Calculated properties

r2SCAN+rVV10 run on Si22C22O33H66 model of organosilicate glass (SiCOH) with a methyl-to-silicon ratio of 1, one Cl2 molecule, transition state at a single cell's bottleneck: centre to nearest atom of the empty glass 1.17 Å, shortest guest–glass separation Cl···H 2.51 Å (remark: the glass is a bond-switching model; for the intact gas, which may also react with the glass; one of the path's saddles is unconfirmed, so the barrier may be too low; the top is approximate, as no saddle converged) finished: overall charge on the molecule by Bader partitioning = -0.03 e, bond distance within the molecule = 1.989 angstrom, maximum host-atom displacement = 2.39 angstrom, glass deformation energy E_def = 0.72 eV
optB88-vdW//rev-vdW-DF2 run on Ta(CH3)(NH)Cl* → Ta(NH)Cl* + CH3* on TaN(10-11) (ε phase, N-term.) (remark: this method puts whole depositions too far uphill) finished: surface reaction energy ΔE, each adsorbate in its own cell = 0.20 eV